{"compound": "Hf3Au5", "space_group": "P4/mmm", "method": "SevenNet-0 (machine-learned potential)", "remark": "without LO-TO splitting", "highest phonon wavenumber at q = 0 (without LO–TO splitting) [1/cm]": 128}
{"compound": "Ti4WCu3", "space_group": "P4/mmm", "method": "MACE-MPA-0 (machine-learned potential)", "B0 [GPa]": 124}
{"compound": "Mo4IrRhCu2", "space_group": "P4/mmm", "method": "PET-OMat-S (machine-learned potential)", "B0 [GPa]": 232}
{"compound": "BaBi2O4", "space_group": "R-3m", "method": "rev-vdW-DF2", "formation energy per atom [eV/atom]": -1.81}
{"compound": "MgTi3Ir2NiIn2", "space_group": "Amm2", "method": "hybrid DFT (HSE06)", "electronic DOS in a window of about ±0.2 eV centered on the Fermi energy [states/eV per atom]": 0.335}
{"compound": "InSn2Sb3", "space_group": "Cm", "method": "MACE-MPA-0 (machine-learned potential)", "formation energy per atom [eV/atom]": 0.06}
{"compound": "Mo3NbSe8", "space_group": "P-6m2", "method": "r2SCAN+rVV10", "remark": "doubtful: it includes the strain energy of another functional's geometry", "formation energy per atom [eV/atom]": -0.80}
{"compound": "TiPtO4", "space_group": "P2/m", "method": "RPA@r2SCAN", "remark": "doubtful: it includes the strain energy of another functional's geometry", "formation energy per atom [eV/atom]": -1.84}
{"compound": "Ag3HfF7", "space_group": "R3m", "method": "BEEF-vdW", "computed smallest valence-to-conduction band gap at the same k-point [eV]": 1.764}
{"compound": "Be2Si2P3Bi", "space_group": "C2", "method": "SCAN+rVV10", "mean atomic volume [Å³ per atom]": 18.6}
{"compound": "In4TeS3", "space_group": "P2_1", "method": "vdW-DF-C09", "directionally averaged hole effective mass (harmonic mean) [m₀]": 0.646}
{"compound": "Y4Au4SiGe3", "space_group": "Cm", "system": "ε_biax = +1.2% in the (010) plane", "method": "MACE-MPA-0 (machine-learned potential)", "mean atomic volume [Å³ per atom]": 21.3}
{"compound": "Co5Pd2", "space_group": "C2/m", "system": "lattice fixed to that of Co5Ni2", "method": "DFT (r2SCAN)", "electronic DOS in a window of about ±0.2 eV centered on the Fermi energy [states/eV per atom]": 0.662, "spin polarization near the Fermi level [%]": -70.28, "largest local magnetic moment (spin contribution) [Bohr magnetons]": 1.852}
{"compound": "HfTa2AlC4", "space_group": "P1", "system": "ordering with P1 symmetry, 58% of pairs unlike", "method": "DFT (r2SCAN)", "mean atomic volume [Å³ per atom]": 11.1}
{"compound": "Ba2CuFeO3S", "space_group": "P4/nmm", "method": "DFT (PBEsol)", "mean atomic volume [Å³ per atom]": 15.9}
{"compound": "CSe2", "space_group": "Cmce", "method": "rVV10", "remark": "without LO-TO splitting", "highest phonon wavenumber at q = 0 (without LO–TO splitting) [1/cm]": 1233}
{"compound": "GaSnBi2", "space_group": "Fm-3m", "method": "hybrid DFT (HSE06)", "computed bandgap energy [eV]": 0.00}
{"compound": "Au2CuZn", "space_group": "P4/mmm", "method": "DFT (PBEsol)", "computed bandgap energy [eV]": 0.00}
{"compound": "Nb6Pt7", "space_group": "R-3m", "method": "DFT (r2SCAN)", "B0 [GPa]": 246}
{"compound": "Ge2HfZrO6", "space_group": "Pm", "method": "hybrid DFT (HSE06)", "cell parameter a [Å]": 4.132, "cell length b [Å]": 5.780, "lattice constant c [Å]": 5.912, "calculated density [g/cc]": 6.011, "mean nearest-neighbor separation [Å]": 1.975, "lattice angle β of the conventional cell [°]": 91.77}
{"compound": "Au8Ag3", "space_group": "C2/m", "system": "ε_biax = -1.5% in the (001) plane", "method": "OFR2", "electronic DOS in a window of about ±0.4 eV centered on the Fermi energy [states/eV per atom]": 0.269}
{"compound": "Na3SF", "space_group": "Pm-3m", "method": "DFT (r2SCAN)", "formation energy per atom [eV/atom]": -1.92}
{"compound": "K2TiBr4I2", "space_group": "C2/m", "method": "DFT (PBEsol)", "remark": "without LO-TO splitting", "highest phonon wavenumber at q = 0 (without LO–TO splitting) [1/cm]": 257}
{"compound": "Ti5Pb3", "space_group": "P6_3/mcm", "method": "DFT (PBEsol)", "electronic DOS in a window of about ±0.4 eV centered on the Fermi energy [states/eV per atom]": 1.034}